Simulation summary

Q: What does r2SCAN on r2SCAN+rVV10 geometries give for an F atom (bonded to Hf of the surface) of reacted SF4 (split into F3S (on Hf and O) and F (on Hf)) on bare m-HfO2(-111) surface (θ = 0.76 nm⁻²) (remark: other products may be lower)?
A: The ground-state Bader charge of F is -0.71 e, the F Bader charge (core-hole state, incl. hole charge) is 0.03 e and the Bader electron gain ΔN of the adsorbate in response to core ionization (overestimates the transferred charge) is 0.23.